1. cubic sodium selenoantimonate: PET-OMAD-S (machine-learned potential) (remark: without LO-TO splitting) highest zone-center phonon frequency 244 cm⁻¹
2. VRuSi in F-43m, No. 216: LDA (remark: without LO-TO splitting) highest zone-center phonon frequency 296 cm⁻¹